Rb2(C6HO4Cl2)2(C6H2O4Cl2)·6H2O (P-1) by r²SCAN+rVV10 => Rb 4p electron count per atom (filled states) 6.0, occupied Rb 4p band center relative to the valence band maximum -9.36 eV, H 1s electron count per atom (filled states) 0.4, occupied H 1s band center relative to the valence band maximum -8.01 eV, C 2p electron count per atom (filled states) 2.2, occupied C 2p band center relative to the valence band maximum -6.01 eV
GaSe2 (gallium selenide) (P-1) by r²SCAN+rVV10 => elastic constant C45 -2.4 GPa, elastic constant C46 -6.3 GPa, elastic constant C56 -0.2 GPa